Calculations on the reaction Ru(tmm)(CO)3 → C7H5O3Ru* + H* (by C-H scission; Ru(tmm)(CO)3 = tricarbonyl(trimethylenemethane)ruthenium) on Ru(0001) surface covered by disordered RuO2 with 3.8 OH/nm² (Ru native-oxide model) (surface cell area 1.57 nm²) with r²SCAN+rVV10 (remark: one patch of a glass that a learned potential made) yield a q_Bader of the reacting Ru atom at the transition state of 1.37 e, a q_Bader of the reacting O atom at the transition state of -1.11 e, a q_Bader of the reacting C atom at the transition state of -0.43 e and a q_Bader of the reacting H atom at the transition state of 0.48 e.
With r²SCAN+rVV10, we obtain for the reaction Ru(chd)(CO)3 → C9H7O3Ru* + H* (by C-H scission; Ru(chd)(CO)3 = tricarbonyl(1,3-cyclohexadiene)ruthenium) at a full inhibitor layer of ethanol (bound by EtOH → C2H5O* + ½ H2; 5.7 per nm²) on bare Ru(0001) surface (surface cell area 1.57 nm²) (remark: an unconfirmed saddle; the inhibitors move aside, over an unknown barrier) a q_Bader of the reacting Ru atom at the transition state of 0.02 e, a q_Bader of the reacting C atom at the transition state of -0.04 e and a q_Bader of the reacting H atom at the transition state of -0.18 e.
With r²SCAN+rVV10, we obtain for the reaction RuO4 → RuO3* + O* at a full inhibitor layer of pyridine (bound by pyridine → C5H4N* + ½ H2; 4.5 per nm²), less one molecule per cell, on clean (100) surface of TiN (surface cell area 1.78 nm²) (remark: its electronic state is in doubt) a q_Bader of the reacting Ru atom at the transition state of 1.15 e and a q_Bader of the reacting O atom at the transition state of -1.05 e.
Calculations on the reaction Ru(tmm)(CO)3 → Ru(tmm)(CO)2* + CO* (Ru(tmm)(CO)3 = tricarbonyl(trimethylenemethane)ruthenium) at a full inhibitor layer of (dimethylamino)trimethylsilane (bound by SiMe3(NMe2) → SiC5H14N* + ½ H2; 2.0 per nm²) on bare W(110) surface (surface cell area 1.48 nm²) with r²SCAN+rVV10 (remark: the inhibitors move aside, over an unknown barrier) yield a q_Bader of the reacting Ru atom at the transition state of 0.72 e and a q_Bader of the reacting C atom at the transition state of -0.14 e.
With r²SCAN+rVV10, we obtain for the reaction RuO4 → RuO3* + O* at a full inhibitor layer of ethanol (bound by EtOH → C2H5O* + ½ H2; 4.7 per nm²), less one molecule per cell, on bare Cu(111) (1.48 nm² cell) (remark: an unconfirmed saddle; the inhibitors move aside, over an unknown barrier) a q_Bader of the reacting Ru atom at the transition state of 1.60 e and a q_Bader of the reacting O atom at the transition state of -1.02 e.
With r²SCAN+rVV10, we obtain for the reaction Ru(tmm)(CO)3 → Ru(tmm)(CO)2* + CO* (Ru(tmm)(CO)3 = tricarbonyl(trimethylenemethane)ruthenium) at a full inhibitor layer of aniline (bound by aniline → C6H6N* + H*; 2.7 per nm²), less one molecule per cell, on NiSi(010) (bare, space group Pnma, shortest axis b) (surface cell area 1.13 nm²) (remark: other bonds change too; the slab has a lower form) a q_Bader of the reacting Ru atom at the transition state of 0.44 e and a q_Bader of the reacting C atom at the transition state of 0.19 e.
Calculations on the reaction Ru(C6H6)(chd·H)* + H2 → Ru(chd·H)(H2)* + C6H6 (with the co-reactant's H-H bond parted) on amorphous Si3N4 with 4.3 NH2 and 4.3 NH per nm², carrying the product of N-H* + Ru(C6H6)(chd) → N-Ru(C6H6)(chd·H)* (1.16 nm² cell) with r²SCAN+rVV10 (remark: one patch of a glass that a learned potential made; the precursor's own reaction is doubtful; the slab has a lower form) yield a q_Bader of the reacting Ru atom at the transition state of 0.84 e.